Computed values

K3HI2 in P4/mmm was studied in PBE+D3(BJ) (remark: doubtful), where its electron effective mass equals 0.45 electron masses.
Within DFT (PBE), ordered Cd0.75Zn0.25Te in P3m1, no. 156 is found to have an electron effective mass of 0.06 electron masses.
Within DFT (PBE), Ge2N4Si in Imma, no. 74 (-3% biaxial strain in the (001) plane) is found to have an electron effective mass of 0.39 electron masses.
Within r2SCAN meta-GGA, InScAlN3 in P3m1 (on the lattice of InGaAlN3) is found to have an electron effective mass of 0.33 electron masses.
Al2LaLuO6 in Imm2, no. 44 (-1.5% biaxial strain in the (100) plane) was studied in DFT (PBEsol), where its electron effective mass equals 0.80 electron masses.
Within DFT (PBEsol), ordered Sn1.5Ge0.5SiN4 in Pm, no. 6 (+3% biaxial strain in the (001) plane) is found to have an electron effective mass of 0.23 electron masses.
C2SiTi in P63mc, no. 186 (-1.6% biaxial strain in the (11-20) plane) was studied in SCAN, where its electron effective mass equals 0.65 electron masses.
ordered GeSe0.4Te0.6 in R-3m, no. 166 was studied in TPSS (remark: doubtful), where its electron effective mass equals 0.10 electron masses.
BiO2Rb in R-3m, no. 166 was studied in DFT-LDA, where its electron effective mass equals 0.33 electron masses.
Within DFT (PBEsol), defect chalcopyrite Al2HgTe4 (at 2 GPa) is found to have an electron effective mass of 0.25 electron masses.
Hf3ZrO8 in Pmm2 (+3% biaxial strain in the (010) plane, other dimensions held) was studied in DFT (PBEsol) (remark: doubtful: the result may have an error that comes from the set-up or the analysis), where its electron effective mass equals 0.90 electron masses.
Within GLLB-SC, S2SeZn3 in P3m1, no. 156 (+1.5% biaxial strain in the (0001) plane) is found to have an electron effective mass of 0.17 electron masses.
CO2 in P6222, no. 180 was studied in r2SCAN+D3(BJ), where its electron effective mass equals 1.22 electron masses.
ScAlO3 in R3c was studied in DFT (PBEsol) (remark: doubtful), where its electron effective mass equals 2.86 electron masses.
Within GLLB-SC, ordered ZnS0.5Se0.5 in P-4m2, no. 115 (+0.5% biaxial strain in the (001) plane) is found to have an electron effective mass of 0.15 electron masses.
Within DFT (PBEsol), AlInS3 in R3c, no. 161 (+1% biaxial strain in the (0001) plane) is found to have an electron effective mass of 0.13 electron masses.
A 2D form of CdF2 was studied in PW91, where its electron effective mass equals 0.56 electron masses.
proustite Ag3AsS3 (-3.6% biaxial strain in the (0001) plane) was studied in DFT (PBE), where its electron effective mass equals 0.43 electron masses.
Within DFT (PBE), AlO4Ta in P-4m2, no. 115 (at 4.5 GPa) (remark: doubtful) is found to have an electron effective mass of 0.82 electron masses.
Within DFT (PBE), Lu2MgO6Ti in P4/mmm, no. 123 (on the lattice of MgLa2TiO6) is found to have an electron effective mass of 0.60 electron masses.
HfN2OTi in Cm, no. 8 (+1.12% shear strain between [100] and [010]) was studied in DFT (PBE) (remark: doubtful), where its electron effective mass equals 1.42 electron masses.
Within DFT (PBEsol), ordered Hf0.5Ti0.5CO4 in I-4m2, no. 119 (at 1.5 GPa) (remark: doubtful) is found to have an electron effective mass of 3.53 electron masses.
Pb3S3Se2Zn2 in R3m, no. 160 was studied in revTPSS, where its electron effective mass equals 0.55 electron masses.
ordered HgCl0.5I0.5 in I4mm, no. 107 was studied in LDA (VWN), where its electron effective mass equals 0.32 electron masses.
Within DFT-LDA, ordered KTa0.5Nb0.5O3 in R3m, no. 160 is found to have an electron effective mass of 0.40 electron masses.
Within DFT (PBEsol), B4N3P in Cm, no. 8 (+0.75% biaxial strain in the (001) plane) is found to have an electron effective mass of 0.43 electron masses.
Within DFT-LDA, ordered ZnIn0.5Ga1.5O4 in R-3m, no. 166 (on the lattice of Zn2InAl3O8) is found to have an electron effective mass of 0.26 electron masses.
Within DFT (PBEsol), AlGaO4Zn in R3m, no. 160 (+1.12% shear strain between [11-20] and [1-100]) is found to have an electron effective mass of 0.27 electron masses.
ordered Sn0.5Ge0.5O2 in C2/m, no. 12 (on the lattice of SnSiO4) was studied in r2SCAN meta-GGA, where its electron effective mass equals 0.46 electron masses.
Cd5ZnS5Se in P31m was studied in rSCAN, where its electron effective mass equals 0.15 electron masses.
Within DFT (PBE), LiAgTaNbO6 in C2 is found to have an electron effective mass of 1.20 electron masses.
Al4PAs3 in Cm (on the lattice of Ga4PAs3) was studied in PBE+D3(BJ) (remark: doubtful), where its electron effective mass equals 0.32 electron masses.